formula; case; functional; Ir-O bond length of the adsorbed species [angstrom]
Ir(C2H4)(acac) adsorbed on the Ir(211) surface; acac: acetylacetonate; rev-vdW-DF2; 2.22